Simulation summary

first transition state in the aqueous cleavage of the Si-Br bond of Si(SiH3)3-Br (a cluster model of silicon after a halogen's etch) by HF2⁻, 6 further explicit waters, etchant at 1 mol/L, associative path; at this point: Si-F forms
functional: ωB97M-V/SMD//B3LYP-D4
Si-Br Wiberg bond order (bond to the leaving group): 0.71
intrinsic atomic orbital charge on the central Si: 0.19 e
intrinsic atomic orbital charge on the leaving Br: -0.43 e
Si-F Wiberg bond order (forming bond): 0.11